r2SCAN meta-GGA predicts that LaPd2Pt2Ag [Imm2] (remark: without LO-TO splitting) has a highest zone-center phonon of 255 cm-1.
MACE-MPA-0 (machine-learned potential) predicts that GaAg₂LaS₄ [No. 82] (remark: without LO-TO splitting) has a highest zone-center phonon of 301 cm-1.
HSE06 hybrid DFT gives ZnCd₄Se₅ [No. 119] (remark: without LO-TO splitting) a highest zone-center phonon of 212 cm-1.
DFT-LDA predicts that PbOsNbLi [No. 216] (in the unit cell of LiNbOsSn) (remark: without LO-TO splitting) has a highest zone-center phonon of 403 cm-1.
DFT (PBEsol) predicts that WLuN₃ [No. 11] (remark: without LO-TO splitting) has a highest zone-center phonon of 940 cm-1.
CHGNet 0.3.0+D3(BJ) (machine-learned potential) gives As₂SSe₂ [No. 166] (remark: without LO-TO splitting) a highest zone-center phonon of 219 cm-1.
MACE-MPA-0 (machine-learned potential) gives KB₃S₅ [No. 1] (ε_[010] = +1.2%, uniaxial) (remark: without LO-TO splitting) a highest zone-center phonon of 847 cm-1.
DFT (PBEsol) gives Y₃MgN [No. 221] (remark: without LO-TO splitting) a highest zone-center phonon of 351 cm-1.
HSE06 hybrid DFT predicts that Sc2AuIn [P4/mmm] (remark: without LO-TO splitting) has a highest zone-center phonon of 234 cm-1.
PET-OMat-S (machine-learned potential) predicts that Ca2AuBi [Fm-3m] (-2.25% biaxial strain in the (001) plane) (remark: without LO-TO splitting) has a highest zone-center phonon of 178 cm-1.
DFT (PBEsol) predicts that Pb₄S₂SeTe [No. 8] (remark: without LO-TO splitting) has a highest zone-center phonon of 195 cm-1.
HSE06 hybrid DFT predicts that Zn₂CdMg₂Se₅ [No. 160] (in the unit cell of Mg₂CdZn₂S₅) (remark: without LO-TO splitting) has a highest zone-center phonon of 387 cm-1.
DFT (PBEsol) gives Ti₄Mg₂CN [No. 164] (remark: without LO-TO splitting) a highest zone-center phonon of 659 cm-1.
PET-MAD-S 1.6 (machine-learned potential) predicts that GaIn₂P₃ [No. 36] (remark: without LO-TO splitting) has a highest zone-center phonon of 360 cm-1.
DFT (PBEsol) predicts that Al₂B₃N₄P [No. 44] (remark: without LO-TO splitting) has a highest zone-center phonon of 1007 cm-1.
HSE12s gives TaSc₆SbO₂ [No. 225] (in the unit cell of Sc₆TaNbO₂) (remark: without LO-TO splitting) a highest zone-center phonon of 412 cm-1.